DFT results

Task: estimate the r2SCAN with semicore states result for an O atom (bonded to 2 Ga and 1 Zn at 1.81 to 2.00 Å) (the lower in coupling of 2 such) in Ga-Zn-O in the amorphous phase (Ga:Zn at. ratio 5:1) (defect-free quenched configuration #8) (remark: such values missed their lab check; a learned potential made the glass).
Answer: ¹⁷O quadrupolar coupling constant C_Q -2.85 MHz

Task: estimate the r2SCAN with semicore states result for an O atom (bonded to 3 In and 1 Ga at 2.01 to 2.37 Å) in In-Ga-O in the amorphous phase (In:Ga at. ratio 2:1) (defect-free quenched configuration #4) (remark: such values missed their lab check; a learned potential made the glass).
Answer: ¹⁷O quadrupolar coupling constant C_Q 2.00 MHz

Task: estimate the DFT (r2SCAN) result for an O atom (bonded to 4 In; 2.91 Å from the defect) at an O vacancy holding two H (charge +2; as one H on metal and a hydroxyl; the missing O was bonded to 3 In; nearest metals In at 2.0 Å, In at 2.3 Å, In at 2.7 Å, Zn at 2.8 Å and In at 3.5 Å) in In-Zn-O in the amorphous phase (In:Zn at. ratio 5:1) (remark: such values missed their lab check; a learned potential made the glass).
Answer: ¹⁷O quadrupolar coupling constant C_Q 3.12 MHz and asymmetry parameter η of the electric field gradient tensor 0.85

Task: estimate the r2SCAN with semicore states result for an O atom (bonded to 1 In and 3 Zn at 1.93 to 2.11 Å) (the lower in coupling of 2 such) in In-Zn-O in the amorphous phase (In:Zn at. ratio 1:1) (defect-free quenched configuration #5) (remark: such values missed their lab check; a learned potential made the glass).
Answer: ¹⁷O quadrupolar coupling constant C_Q -1.64 MHz

Task: estimate the r2SCAN with semicore states result for an O atom (bonded to 2 In and 2 Ga at 1.92 to 2.29 Å) in In-Ga-O in the amorphous phase (In:Ga at. ratio 1:2) (defect-free quenched configuration #7) (remark: such values missed their lab check; a learned potential made the glass).
Answer: ¹⁷O quadrupolar coupling constant C_Q 1.45 MHz

Task: estimate the LAK on r2SCAN geometries result for an O atom (bonded to 1 Ga and 2 Zn; 2.87 Å from the defect) at an O vacancy (charge +2; the missing O was bonded to 1 Ga and 3 Zn; nearest metals Zn at 1.7 Å, Zn at 2.4 Å, Ga at 2.4 Å, Zn at 3.0 Å and Ga at 3.3 Å) in In-Ga-Zn oxide (amorphous, 1:1:2 metal atomic ratio) (remark: such values missed their lab check; a learned potential made the glass; includes a lasting rearrangement of the glass).
Answer: ¹⁷O quadrupolar coupling constant C_Q 4.09 MHz

Q: What does r2SCAN with semicore states give for an O atom (bonded to 1 In and 2 Ga at 1.86 to 2.11 Å) (the lower in coupling of 2 such) in In-Ga-O in the amorphous phase (In:Ga at. ratio 1:5) (defect-free quenched configuration #4) (remark: such values missed their lab check; a learned potential made the glass)?
A: The ¹⁷O quadrupolar coupling constant C_Q is 4.07 MHz.

Q: What does DFT (r2SCAN) give for an O atom (bonded to 1 In, 2 Ga and 1 Zn; to 1 In, 1 Ga and 1 Zn without the defect; 3.27 Å from the defect) at an O vacancy holding one H (charge +1; as H on metal; the missing O was bonded to 2 Ga and 1 Zn; nearest metals Ga at 1.8 Å, Zn at 2.0 Å, Ga at 2.8 Å, Zn at 3.3 Å and Ga at 3.5 Å) in In-Ga-Zn oxide (amorphous, 1:3:2 metal atomic ratio) (remark: such values missed their lab check; a learned potential made the glass; includes a lasting rearrangement of the glass; the sign means little, as η is near 1)?
A: The ¹⁷O quadrupolar coupling constant C_Q is 2.39 MHz and the asymmetry parameter η of the electric field gradient tensor is 0.95.

Q: What does LAK on r2SCAN geometries give for an O atom (bonded to 2 In and 2 Ga; 3.30 Å from the defect) at interstitial H (charge -1; as a hydroxyl; nearest metals Zn at 2.4 Å, In at 2.5 Å, In at 2.5 Å, Ga at 2.7 Å and Ga at 2.7 Å) in In-Ga-Zn oxide (amorphous, 2:3:1 metal atomic ratio) (remark: such values missed their lab check; a learned potential made the glass; metals trap two of the electrons, and in HSE06 such forms are almost never as stable as charge +1)?
A: The ¹⁷O quadrupolar coupling constant C_Q is 2.33 MHz.

Q: What does HSE06 on r2SCAN geometries give for an O atom (bonded to 2 In and 1 Zn; to 3 In and 1 Zn without the defect; 3.22 Å from the defect) at an O vacancy (charge 0; the missing O was bonded to 2 In and 2 Zn; nearest metals In at 1.5 Å, In at 2.0 Å, Zn at 2.5 Å, Zn at 2.9 Å and Zn at 3.0 Å) in amorphous In-Zn oxide (In:Zn = 1:3) (remark: such values missed their lab check; a learned potential made the glass; includes a lasting rearrangement of the glass)?
A: The ¹⁷O quadrupolar coupling constant C_Q is 3.87 MHz.

Task: estimate the HSE06 on r2SCAN geometries result for an O atom (bonded to 2 In, 1 Ga and 1 Zn; 3.22 Å from the defect) at interstitial H (charge -1; as H on metal; nearest metals In at 1.8 Å, In at 2.2 Å, Zn at 2.8 Å, In at 3.2 Å and Ga at 3.4 Å) in In-Ga-Zn oxide (amorphous, 3:2:1 metal atomic ratio) (remark: such values missed their lab check; a learned potential made the glass; usually not the lowest form at this charge).
Answer: ¹⁷O quadrupolar coupling constant C_Q -2.48 MHz

Task: estimate the HSE06 on r2SCAN geometries result for an O atom (bonded to 2 Ga and 1 Zn; 3.31 Å from the defect) at an O vacancy holding two H (charge +2; as one H on metal and a hydroxyl; the missing O was bonded to 2 Ga and 1 Zn; nearest metals Ga at 1.9 Å, Ga at 2.2 Å, Zn at 2.6 Å, Ga at 3.0 Å and Ga at 3.6 Å) in In-Ga-Zn oxide (amorphous, 1:4:1 metal atomic ratio) (remark: such values missed their lab check; a learned potential made the glass).
Answer: ¹⁷O quadrupolar coupling constant C_Q 3.49 MHz